First-principles data

Compound & Case & Functional & Remark & Shortest H-Hf bond length between adsorbate and surface [Å] & Maximum adsorption-induced Zn–C bond length change [Å] & Maximum adsorption-induced C–H bond length change [Å] \\
\hline
ZnEt2 adsorbed on fluorinated monoclinic HfO2(-111), with 18.3 F per nm² & non-dissociative adsorption, θ = 0.76 nm⁻² & r2SCAN+rVV10 & the surface is metastable, as it has a lower form; a bond of the surface opens & 2.31 & 0.027 & 0.012 \\